Calculated properties

MgO (Fm-3m), point defect C_O | HSE (remark: a charge may not be stable; the carriers may be the host's own; a further charge may be stable) | highest thermodynamically stable charge state 6 e
B-Nb2O5, point defect Al_i | r2SCAN with HSE06 band edges (remark: a lower state may be missing; a further charge may be stable) | highest thermodynamically stable charge state 3 e | lowest charge state that is stable 1 e
cubic ZnTe, point defect Li_Zn | HSE (remark: not checked against measurements) | highest thermodynamically stable charge state 0.00 e | lowest charge state that is stable -1 e
anatase TiO2 (I41/amd), point defect Zn_i | DD-RSH-CAM (remark: a lower state may be missing; a further charge may be stable; this method missed its lab check) | highest thermodynamically stable charge state 2 e | lowest charge state that is stable 0.00 e
ZnInGaO4 (R3m), Be on Ga's site | HSE (remark: the carriers may be the host's own; a charge may not be stable; not checked against measurements) | highest thermodynamically stable charge state 1 e
2H-WS2 (P63/mmc), point defect Fe_i | HSE (remark: a lower state may be missing; a charge may not be stable; this method missed its lab check) | highest thermodynamically stable charge state 2 e
cristobalite-like GeSe2 (I-42d), point defect P_Ge | HSE (remark: a further charge may be stable; this method missed its lab check) | highest thermodynamically stable charge state 1 e | lowest charge state that is stable -1 e
monoclinic As2Se3 (P21/c), point defect Zn_As, occupying 4e with 3 Se neighbours at an average 2.42 Å | r2SCAN+rVV10 with HSE06 band edges (remark: a charge may not be stable; a further charge may be stable; this method missed its lab check) | highest thermodynamically stable charge state 3 e
B-Ta2O5 (C2/c), W on Ta's site | r2SCAN with HSE06 band edges | highest thermodynamically stable charge state 1 e
hexagonal GeO2, point defect P_Ge | HSE (remark: a lower state may be missing; a further charge may be stable; this method missed its lab check) | highest thermodynamically stable charge state 1 e | lowest charge state that is stable 0.00 e
HfO2 (Pca21), point defect Bi_Hf | DD-RSH-CAM (remark: this method missed its lab check) | highest thermodynamically stable charge state 1 e | lowest charge state that is stable -1 e
monoclinic Ga2O3, point defect Au_Ga, 4i site, CN = 6 (O), mean d = 2.00 Å | r2SCAN with HSE06 band edges | highest thermodynamically stable charge state 2 e | lowest charge state that is stable -2 e
tausonite (SrTiO3), point defect Cl_O | r2SCAN with HSE06 band edges (remark: a further charge may be stable; this method missed its lab check) | highest thermodynamically stable charge state 1 e | lowest charge state that is stable 0.00 e
wurtzite ZnO (P63mc), interstitial Ag | DD-RSH-CAM (remark: a lower state may be missing; this method missed its lab check) | highest thermodynamically stable charge state 2 e | lowest charge state that is stable 0.00 e
ZB GaAs, point defect Se_As | r2SCAN with HSE06 band edges (remark: this method missed its lab check) | highest thermodynamically stable charge state 1 e | lowest charge state that is stable 0.00 e
GaAl7N8 (Cm), point defect Hf_Ga, alloy with an ordered atomic arrangement | HSE (remark: a further charge may be stable; this method missed its lab check) | highest thermodynamically stable charge state 1 e | lowest charge state that is stable 0.00 e
beta-MoSi2, point defect F_i | r2SCAN with HSE06 band edges (remark: a lower state may be missing; a further charge may be stable; this method missed its lab check) | highest thermodynamically stable charge state 1 e | lowest charge state that is stable -1 e
monoclinic ZrO2 (P21/c), point defect Ti_Zr | r2SCAN with HSE06 band edges (remark: a further charge may be stable; this method missed its lab check) | highest thermodynamically stable charge state 0.00 e
alpha-Ge, point defect Mo_Ge | HSE (remark: a charge may not be stable; a further charge may be stable; this method missed its lab check) | highest thermodynamically stable charge state 0.00 e | lowest charge state that is stable -1 e
cubic Y2O3 (Ia-3), Cl on O's site | DD-RSH-CAM (remark: a lower state may be missing; a further charge may be stable; this method missed its lab check) | highest thermodynamically stable charge state 1 e
rutile MgF2 (P42/mnm), point defect Mo_Mg | DD-RSH-CAM (remark: a further charge may be stable; the carriers may be the host's own; a charge may not be stable) | highest thermodynamically stable charge state 4 e
B3 AlAs, point defect Si_i | r2SCAN with HSE06 band edges (remark: a lower state may be missing; a charge may not be stable; the guest may have taken a host atom's site) | highest thermodynamically stable charge state 4 e
GeSi3 (P-4m2), point defect Mg_i, alloy with an ordered atomic arrangement | DD-RSH-CAM (remark: a lower state may be missing; a further charge may be stable; this method missed its lab check) | highest thermodynamically stable charge state 2 e | lowest charge state that is stable 0.00 e
2H-MoS2 (P63/mmc), point defect P_S | HSE (remark: not checked against measurements) | highest thermodynamically stable charge state 0.00 e | lowest charge state that is stable -1 e